DFT results

RaNbO3 (space group P63/mmc) by r2SCAN => E_form -2.99 eV per atom
ZnCN2 (space group R-3m, #166) by DD-r2SCANH with spin-orbit coupling => DD-r2SCANH minimum direct gap minus fundamental gap 1.26 eV
Rb2Mg3Te4 (space group C222) by r2SCAN+rVV10 => bulk elastic modulus 21 GPa
Ta4NiC4 (space group I4/m, #87) by PBEsol => E_form -0.45 eV per atom
SrCu9Au4 (space group I4/mcm, #140) by r2SCAN => room-temperature resistivity 9.8 uOhm cm
C54 NbSi2 (space group Fddd), (001) surface by r2SCAN => E_surf 2.28 J/m2
LuV(BO3)2 (space group R-3, #148), temperature: 300, grain: 50 by HSE06 (remark: without scattering by spins) => κph at 300 K along the most thermally conductive direction, from the BTE at the HSE06 level 11.19 W/(m·K), direction-averaged LTC in the isotopically pure limit at 300 K (phonon BTE at the HSE06 level) 10.75 W/(m·K), κ_lat (a axis, 300 K, HSE06 BTE) 11.19 W/(m·K), κL along b at 300 K (BTE, HSE06) 11.19 W/(m·K), component of the lattice thermal conductivity tensor along c at 300 K (DFT-HSE06, BTE) 9.51 W/(m·K)
skutterudite-type NiSb3, spin-orbit: if heavy by Eliashberg theory (on r2SCAN's linear response, with PBEsol's spin-orbit correction) => intrinsic coherence length ξ0 1067 nm, λep⟨(ħω)²⟩ in r²SCAN, including any correction for spin–orbit coupling 94 meV²
LiMg2Ni4AlO8 (space group I4/mmm) by r2SCAN+U => volume 8.9 Å³ per atom
alpha-Al2O3 (space group R-3c, #167) by r2SCAN => energy liberated by reaction with solid H2O 0.31 eV per molecule, first-step mass uptake from ice 17.7 %
Be5CO5 (space group Imm2, #44) by DD-r2SCANH => DD-r2SCANH minimum direct gap minus fundamental gap 0.00 eV
CsK2As (space group Fm-3m) by HSE06 with spin-orbit coupling where it matters, at 300 K => hole density-of-states effective mass (HSE06) 5.57 m_0
Sc4As3Se (space group Cmmm, #65) by r2SCAN => magnetic moment per atom 0.00 μ_B/atom
MnCoB2 (space group Pmn21, #31) by r2SCAN, Reuss's bound at 300 K => bulk modulus in the Reuss approximation at T = 300 K from the r2SCAN meta-GGA 234.1 GPa
BiScS3 (space group R3m), temperature: 300 by Boltzmann equation in r2SCAN+rVV10 => average κL at 300 K (BTE, r2SCAN) 4.14 W/(m·K), κ_lat along the lowest-conductivity axis (T = 300 K, r2SCAN+rVV10) 1.69 W/(m·K), lattice thermal conductivity anisotropy ratio κ_max/κ_min at 300 K (BTE, r2SCAN) 3.18, mean relative phonon linewidth at 300 K (dispersion-corrected r2SCAN) 2.2 %, fraction of the phonon thermal conductivity carried by interband tunneling at 300 K (r2SCAN BTE) 3.00 %
Sc2AsTe (10-11) surface (space group P63/mmc, #194) by PBEsol => E_surf 1.02 J/m2
Zn2GeSiAs4 (space group I-4, #82), wavelength: 630, thickness: 500, diameter: 5, bias: 0, gap: HSE06, bands: semilocal by HSE06, with r2SCAN's spin-orbit correction => calculated energy gap of the photodiode's absorbing layer 1.34 eV
Bi12TiO20 (space group I23) by r2SCAN => magnetic moment per atom 0.00 μ_B/atom
Al3AsTe3 (space group Amm2), temperature: 300 by Boltzmann equation in PET-MAD, on a structure that the potential relaxed and DFT didn't => fractional contribution of the wave-like channel to κph at T = 300 K from the BTE using a machine-learning potential (MLP) 1.00 %, Γ_4ph/Γ_total of heat-carrying modes (300 K, BTE, ML potential) 11.0 %, Λ at κ_cum/κL = 0.5 (MLP-based phonon BTE, 300 K) 28.9 nm, κph(300 K) along a from Boltzmann transport with a machine-learned force field 7.48 W/(m·K), phononic thermal conductivity κph parallel to the crystallographic b axis at 300 K from the BTE with a machine learning potential (MLP) 3.25 W/(m·K), κL along c at 300 K (MLIP-BTE) 2.34 W/(m·K)
SiAsTe (space group Pnna, #52), temperature: 600, bands: hse06, carriers: electrons, doping: 19 by strained cells' stresses (r2SCAN+rVV10) => longitudinal elastic constant supplied to AMSET 42 GPa
Ho6WN6F6 (10-11) surface (space group R-3, #148) by r2SCAN => E_surf 1.14 J/m2
MgZr7O15 (111) surface (space group P-1, #2) by r2SCAN => E_surf 1.07 J/m2
TiNiSi (space group F-43m, #216), temperature: 300, bands: hse06, carriers: holes, doping: 19 by strained cells' levels (r2SCAN, without spin-orbit coupling) => hole deformation potential Ξh 2.1 eV
RbLiMg5Zn2Te8 (space group C2, #5) by r2SCAN => volume 38.8 Å³ per atom